| formula | symmetry | theory | remark | direct optical absorption onset E_onset at 1 μm⁻¹ [eV] | calculated absorption onset relative to the band gap [eV] | direct optical absorption onset E_onset at 10 μm⁻¹ [eV] | α_direct at λ = 589 nm [per μm] | ideal PCE at 0.5 μm absorber thickness (direct transitions only) [%] |
|---|---|---|---|---|---|---|---|---|
| H6 Mg1 Na4 | Cc | r2SCAN shifted to the HSE06 gap | - | 4.38 | 0.08 | 5.14 | 0.00 | 0.0 |
| Er1 K3 Nd2 O6 | C2/m | r2SCAN shifted to the HSE06 gap | 4f levels left out | 5.36 | 0.12 | 5.59 | 0.00 | 0.0 |
| Ag1 Al2 Li1 Se4 | I-4 | r2SCAN shifted to the HSE06 gap | - | 3.29 | 0.15 | 4.14 | 0.00 | 2.3 |
| Cs1 H2 K1 S2 | Pm | r2SCAN+rVV10 shifted to the HSE06 gap | - | 4.26 | 0.05 | 5.06 | 0.00 | 0.0 |
| Cr1 Li1 Na3 O6 Sb1 | C2 | r2SCAN+U shifted to the HSE06 gap | - | 5.06 | 0.60 | 6.19 | 0.00 | 0.0 |
| Cl8 Mn1 Pb1 Sn2 | P-1 | r2SCAN+U+rVV10 shifted to the HSE06 gap | - | 3.94 | 0.16 | 4.20 | 0.00 | 0.1 |
| MnInPuCl6 | P-31c | r2SCAN+U+rVV10 shifted to the HSE06 gap | - | 3.90 | 0.74 | 5.76 | 0.00 | 0.5 |
| SnH4 | C2/c | r2SCAN+rVV10 shifted to the HSE06 gap | - | 6.34 | 0.50 | 6.77 | 0.00 | 0.0 |
| Cd1 Cl8 Cs3 Tl3 | R-3m | r2SCAN+rVV10 shifted to the HSE06 gap | - | 4.90 | 0.30 | 5.15 | 0.00 | 0.0 |
| As1 La3 O7 | Cmcm | r2SCAN shifted to the HSE06 gap | - | 4.44 | 0.35 | 5.06 | 0.00 | 0.0 |
| NaGdTiO4 | P4/nmm | r2SCAN shifted to the HSE06 gap | - | 4.59 | 0.35 | 5.67 | 0.00 | 0.0 |
| C12H16Cl4CuN2 | C2/c | r2SCAN+rVV10 shifted to the HSE06 gap | - | 3.00 | 0.00 | 3.93 | 0.00 | 2.4 |
| C2 Cl2 O2 | Pbca | r2SCAN+rVV10 shifted to the HSE06 gap | - | 4.29 | 0.08 | 5.21 | 0.00 | 0.0 |
| CdGa2Se2S2 | C2 | r2SCAN+rVV10 shifted to the HSE06 gap | - | 2.89 | 0.10 | 3.83 | 0.00 | 6.1 |
| Cl8 Fe2 Mn1 | C2/m | r2SCAN+U+rVV10 shifted to the HSE06 gap | - | 2.95 | 0.05 | 3.14 | 0.00 | 5.2 |
| Br3 Cd1 Cl1 Tl2 | Immm | r2SCAN+rVV10 shifted to the HSE06 gap | - | 3.49 | 0.32 | 4.43 | 0.00 | 1.1 |